| compound | case | functional | imaginary frequency ν‡ (absolute value) [1/cm] | sum of Hirshfeld charges on the atoms of the first reactant [e] | N_α − N_β on the first reactant fragment |
|---|---|---|---|---|---|
| transition state of the gas-phase protolysis Ni(CH2CHCH2)Cp + HBr → NiCpBr + CH3CHCH2 | triplet pathway | ωB97X-D3(BJ) | 53 | -0.05 | 1.96 |